Calculated properties

DFT-LDA run on a 4-layer stack of WSi2N4 in AbBcBbA BcCaCcB CaAbAaC BcCaCcB stacking, sites lettered from the bottom, anions in capitals (remark: not checked against measurements) finished: valence band edge Ev relative to the vacuum above the top surface = -5.192 eV, CB edge position vs. top vacuum level = -3.418 eV
optB86b-vdW run on bilayer of GaSe-type GaInSe2 (Se-In-Ga-Se from the bottom) on SnSe2 in AbC AccA stacking, sites labeled bottom to top, uppercase for anions and lowercase for cations, strained to the same lattice parameter (remark: not checked against measurements) finished: valence band edge Ev relative to the vacuum above the top surface = -5.771 eV, CB edge position vs. top vacuum level = -5.117 eV
optB86b-vdW run on MgBr2 on HfSe2 (antiparallel heterobilayer, AbC AcB stacking), sites labeled bottom to top, uppercase for anions and lowercase for cations, strained to the same lattice parameter (remark: not checked against measurements) finished: valence band edge Ev relative to the vacuum above the top surface = -5.586 eV, CB edge position vs. top vacuum level = -4.979 eV
DFT-LDA run on bilayer of MoSiGeN4 (N-Si-N-Mo-N-Ge-N from the bottom) on MoSi2N4 in AbBcBbA BaAcAaB stacking, sites labeled bottom to top, uppercase for anions and lowercase for cations, strained to the same lattice parameter (remark: not checked against measurements) finished: valence band edge Ev relative to the vacuum above the top surface = -5.980 eV, CB edge position vs. top vacuum level = -4.490 eV
r²SCAN+rVV10 run on bilayer of α-In2Se3-type Ga2Te3 (fourfold side down) in AbBcA BcCaB stacking, sites labeled bottom to top, uppercase for anions and lowercase for cations (remark: not checked against measurements; rough, as the gap is nearly or fully closed; a layer's own planes slip at some shifts, so it may keep its form only by symmetry) finished: top of the valence band at 0.30 of the distance from Γ to M referred to the vacuum level above = -5.381 eV, wavefunction weight on layer 1 from the bottom at the valence band edge Ev = 0.00 %, wavefunction weight on layer 2 from the bottom at the valence band edge Ev = 100 %, EC(M) − E_vac,top = -5.379 eV, fraction of the CBM state localized on layer 1 from the bottom = 87 %, fraction of the CBM state localized on layer 2 from the bottom = 13 %
DFT-LDA run on TaOFCl monolayer adopting the NbOI2 structure, bridging Cl and F alternating, metals dimerized across Cl, energy-minimized from a polar starting model (remark: not checked against measurements; it has no polar well) finished: valence band edge Ev relative to the vacuum above the top surface = -5.424 eV, CB edge position vs. top vacuum level = -4.773 eV
optB86b-vdW run on bilayer of α-In2Se3-type Al2Se3 (fourfold side down) in AbBcA BaAcB stacking, sites labeled bottom to top, uppercase for anions and lowercase for cations (remark: not checked against measurements; rough, as the gap is nearly or fully closed) finished: valence band edge Ev relative to the vacuum above the top surface = -6.593 eV, CB edge position vs. top vacuum level = -6.503 eV
rev-vdW-DF2 run on bilayer of GaSe-type Ga2SeTe (Te-Ga-Ga-Se from the bottom) on SnSe2 in AbC BaaB stacking, sites labeled bottom to top, uppercase for anions and lowercase for cations, strained to the same lattice parameter (remark: not checked against measurements; rough, as the gap is nearly or fully closed) finished: valence band edge Ev relative to the vacuum above the top surface = -5.442 eV, CB edge position vs. top vacuum level = -5.518 eV